Calculated properties

clean rutile SnO2 (110) surface, ordered monolayer of the phosphonic acid C8H19O3P (R-PO(OH)2 → RPO3H* + H*, R = octyl, H* on a surface anion)
functional: rev-vdW-DF2
remark: not checked against measurements; sensitive to the slab's thickness; a small difference, which magnifies errors; at one density or more, not every molecule is bonded to the surface; at one density or more, a proton has passed between the heads, so the equation gives their average form
ΔE per added molecule (3.11 → 4.66 molecules/nm², ΔE < 0 favorable): -1.7 eV

CdSe (cadmium(II) selenide) (F-43m, No. 216)
functional: DFT (PBEsol)
a: 6.082 Å
lab value: a = 6.05 Å (sphalerite, 298 K)

amorphous In-Ga-Zn oxide (In:Ga:Zn = 1:2:1), O atom (bonded to 2 In and 1 Zn; 2.57 Å from the defect) at interstitial H (charge -1; as a hydroxyl; nearest metals Zn at 2.3 Å, Ga at 2.6 Å, In at 2.7 Å, In at 2.7 Å and In at 2.8 Å)
functional: r2SCAN meta-GGA
remark: such values missed their lab check; a learned potential made the glass; metals trap two of the electrons, and in HSE06 such forms are almost never as stable as charge +1; includes a lasting rearrangement of the glass
nuclear quadrupole coupling constant C_Q of ¹⁷O: 5.09 MHz
electric-field-gradient (EFG) asymmetry η: 0.43

h-boron nitride (P63/mmc, No. 194), defect pair of magnesium at the boron position and silicon at the boron position, at the measured lattice, charge +1, spin 1/2, about C1 symmetry, nucleus: Si with 4 N at 1.63 to 1.99 Å, part of the defect, 4.05 Å from the atom with the most spin
functional: HSE06 hybrid DFT
net spin within the atom's Voronoi cell: 0.009 electrons
spin-up minus spin-down s occupation in the atom's PAW sphere: 0.001 electrons
l = 1 component of the spin population in the atom's PAW sphere: 0.005 electrons
atomic d spin population ρd (PAW sphere): 0.004 electrons

gas-phase oxidative addition NbCp(CO)3 + CH3CH2I → Nb(C2H5)CpI(CO)3
functional: PBE0-D3(BJ)//ωB97X-D3(BJ)
remark: the same calculation in ωB97M-V missed its lab check on transition metals' reaction enthalpies
enthalpy change of the reaction at 298 K: -149.5 kJ/mol

monoclinic gallia, defect pair of lithium at the gallium position and a lithium interstitial defect, 0 charge state, spin-1/2, at the Ga site with 4 O neighbors at an average distance of 1.84 Å, near-C1 symmetry
functional: PBEsol on HSE06 geometries
remark: a lower, rearranged state exists
total gallium spin population: -0.01 electrons
total lithium spin population: 0.00 electrons
total oxygen spin population: 1.02 electrons

low-density non-crystalline InGaZnO4 (mass density 4.75 g/cm³), metal atom (of those within 4 Å) whose 1s level changes most at an O vacancy (charge +2)
functional: LAK ΔSCF on r2SCAN geometries
remark: not checked against measurements; a learned potential made the glass; without the cell's charged background, about 0.2 eV higher per unit of positive charge; some sites include a lasting rearrangement of the glass
Zn 2p BE shift vs. the defect-free film's Zn mean (average of 14 Zn sites): 0.62 eV
lower end of the range of Zn 2p binding-energy shifts ΔEb at 14 Zn sites (zero at the Zn mean of the film without defects): -0.06 eV
Zn 2p core-level shift (CLS) from the mean Zn 2p BE of the defect-free film, maximum across the 14 sites that are Zn: 1.61 eV

HfSiO4 (hafnium(IV) silicate) (I41/amd, No. 141), defect pair of fluorine at the oxygen position and yttrium at the hafnium position, charge -1, spin 1/2, about Cs symmetry, nucleus: O with 1 Si at 1.63 Å and 2 Hf at 2.10 to 2.16 Å, 1.63 Å from the atom with the most spin
functional: r2SCAN on HSE06 geometries
remark: this charge is never the stable one; in a test radical the isotropic part was over 25% off the all-electron value
¹⁷O hyperfine coupling (Axx + Ayy + Azz)/3: -97.1 MHz
axial component of the ¹⁷O hyperfine tensor, (A∥ − A_iso)/2: -9.92 MHz

CH3O adsorbed on Ru(0001) precovered with 1.3 hfac per nm², 1.59 nm² cell, hfac: hexafluoroacetylacetonate
functional: RPBE//rev-vdW-DF2
remark: the same calculation in rev-vdW-DF2 missed its lab check on clean surfaces; the clean surface's cell may differ in width
change in adsorption energy relative to the clean surface (positive = weaker binding): -0.16 eV

RuCp2 adsorbed on chlorinated α-Al2O3(0001), with 5.1 terminal Cl and 5.1 bridging OH per nm², molecular adsorbate, areal density 0.73 nm⁻²
functional: r2SCAN+rVV10
remark: not checked against measurements
adsorption energy, defined as E(adsorbate/surface) − E(surface) − E(free adsorbate): -0.33 eV

gaseous MoCpBr2, name: dibromo(cyclopentadienyl)molybdenum
functional: G0W0@ωB97X-D3(BJ)//ωB97X-D3(BJ)
remark: not checked against measurements
binding energy of the occupied level numbered 1 from the HOMO, degenerate sets counted once: 7.6 eV
binding energy of the occupied level numbered 2 from the HOMO, degenerate sets counted once: 8.2 eV
binding energy of the occupied level numbered 3 from the HOMO, degenerate sets counted once: 9.2 eV
binding energy of the occupied level numbered 4 from the HOMO, degenerate sets counted once: 9.2 eV
binding energy of the occupied level numbered 5 from the HOMO, degenerate sets counted once: 9.5 eV
binding energy of the occupied level numbered 6 from the HOMO, degenerate sets counted once: 10.0 eV

amorphous Ga-Zn oxide (Ga:Zn = 2:1), O atom (bonded to 2 Ga and 1 Zn; 2.82 Å from the defect) at an O vacancy holding one H (charge +1; as H on metal; the missing O was bonded to 3 Ga; nearest metals Ga at 1.6 Å, Ga at 2.7 Å, Ga at 3.2 Å, Ga at 3.4 Å and Zn at 3.4 Å)
functional: r2SCAN meta-GGA
remark: not checked against measurements; a learned potential made the glass; without the cell's charged background, about 0.2 eV higher per unit of positive charge; with the core hole its sign may differ
initial-state O 1s binding energy relative to the average for oxygen in the defect-free film: -0.29 eV
change in the atom's initial-state O 1s binding energy on introducing the defect: -0.01 eV

diffusion of the Si self-interstitial along the coincidence interface of B20 CoSi(001) with Ti-terminated TiN(111), coincidence-site match of 6:15 surface cells, θ = 0°, TiN strain 1.5%, -2.4%
functional: RPBE
remark: the same calculation in r2SCAN missed its lab check; an idealized interface; not relaxed in its magnetic state; the defect's lowest form includes an antisite, and might come apart; the interface was relaxed in a higher electronic state
lowest activation energy for migration along the boundary minus that in the bulk: 0.95 eV

o-hafnium dioxide (Pca21, No. 29), defect pair of strontium at the hafnium position and yttrium at the hafnium position, charge 0, spin 1/2, about C1 symmetry, nucleus: Y with 8 O at 2.10 to 2.53 Å, part of the defect, 4.34 Å from the atom with the most spin
functional: PBEsol on HSE06 geometries
remark: a lower, rearranged state exists; the electron may be partly the host's own; the isotropic part lacks core polarization
⁸⁹Y isotropic hyperfine coupling constant: 0.30 MHz
A_dip(⁸⁹Y) (A∥ = A_iso + 2A_dip): -0.59 MHz

a single W adatom on Mo(110) with Ga in a quarter of its top layer
functional: r2SCAN+rVV10
remark: the added element's arrangement is assumed
energy change on swapping places with a surface atom: -1.536 eV

wurtzite AlN co-doped with Mg (12.5% of cation sites) and Ge (12.5% of cation sites), stress-free, single Al36Mg6Ge6N48 special quasirandom structure, collective polarization reversal through the hexagonal-BN-like intermediate
functional: r2SCAN+rVV10
saddle-point volume per cation site: 20.18 Å3
c/a ratio in the transition-state geometry: 1.290
theoretical band gap Eg (at the transition state): 2.60 eV

Al3Sc (scandium trialuminide) (Pm-3m, No. 221), randomly distributed substitutional Ge on Al sites, 5.8 defects per 100 lattice sites, i.e. 8% of the Al sublattice
functional: DFT (PBEsol)
DOS at EF: 0.37 states/(eV atom)

polar orthorhombic (Pca21) HfO2 with Y on 12.5% of the cation sites and Mo on 6.25% of the cation sites, stress-free, one quasi-random Hf26Y4Mo2O64 cell
functional: r2SCAN+rVV10
mean net Bader charge of Y: 2.25 e
mean net Bader charge of Hf: 2.73 e
mean net Bader charge of Mo: 2.84 e
mean net Bader charge of O: -1.34 e

the gas-phase ligand exchange BCl3 + Si(CH3)3(N(CH3)2) → BCl2N(CH3)2 + SiCl(CH3)3
functional: ωB97X-D3(BJ)
r(B–N) for the bond formed in the first product: 1.39 Å
MBO of the newly formed B–N bond in product 1: 1.48
Hirshfeld charge of B in the first product: 0.16 e
newly formed Si–Cl bond distance in product 2: 2.08 Å
Mayer's bond order for the new silicon-chlorine bond in the second-listed product: 1.09
Hirshfeld charge on Si in the second product: 0.39 e

hydroxylated α-cristobalite SiO2(101) (single silanols, 4.9 OH/nm²), band of the antisymmetric deformation of CH3 bonded to Si (6 modes per cell) at the reacting site before the step O-SiMe3* + GaMe3 → O-GaMe2* + SiMe4 (earlier: SiMe3(NMe2) binds at O-H and loses NMe2 as HNMe2), 1.6 nm² supercell
functional: rev-vdW-DF2
remark: such values missed their lab check in r2SCAN+rVV10
intensity-weighted band center in the harmonic approximation: 1414 cm⁻¹

monoclinic zirconium oxide, palladium at the zirconium position, charge -3, spin 1/2, about C1 symmetry, nucleus: O with 2 Zr at 1.96 to 2.05 Å and 1 Pd at 2.16 Å, 2.16 Å from the atom with the most spin
functional: HSE06 hybrid DFT
smallest-magnitude principal value of the ¹⁷O hyperfine tensor: -47.2 MHz
¹⁷O A-tensor eigenvalue of intermediate magnitude: -47.6 MHz
oxygen-17 hyperfine interaction tensor eigenvalue farthest from zero: -69.0 MHz
core-polarization contribution to the ¹⁷O isotropic hyperfine coupling constant: 5.05 MHz

bare Au(111), band of the symmetric C-H stretch of CH3 bonded to Si (3 modes per cell) at the reacting site after the step SiMe3(NMe2) → SiMe3* + NMe2*, 1.2 nm² cell
functional: rev-vdW-DF2
remark: the real surface's full reconstruction is left out; the product may have lower forms
d_avg of the bonds involved in the stretching mode: 1.105 Å

glassy Y2O3, one Ar atom, at rest in the deepest energy well of a single cell, centered 2.14 Å from the closest atom of the undisturbed matrix, with a closest contact of 2.73 Å between Ar and Y
functional: r2SCAN+rVV10
remark: a learned potential made the glass; bonds of the glass change
net Bader charge of the argon atom: -0.05 e
maximum atomic displacement of the glass: 0.92 Å
glass strain energy: 0.60 eV

amorphous InGaZnO_x (In/Ga/Zn molar ratio 3/1/2), Ga atom (bonded to 4 O; to 5 O without the defect; 2.28 Å from the defect) at an O vacancy (charge +2; the missing O was bonded to 1 In, 2 Ga and 1 Zn; nearest metals Zn at 2.2 Å, Ga at 2.3 Å, Ga at 2.4 Å, In at 2.5 Å and Zn at 3.4 Å)
functional: HSE06 on r2SCAN geometries
remark: such values missed their lab check; a learned potential made the glass
⁷¹Ga quadrupole coupling constant (C_Q): 14.8 MHz